First-principles data

Compound  Symmetry  Theory  Remark  Energy of mixing from YSc3In2N6 and YSc3In2P6 in the C2/m structure [meV/atom]
In2Sc3YP2N4  #12  DFT-PBEsol  doubtful: the cell and its end members may not have kept one structure  191.7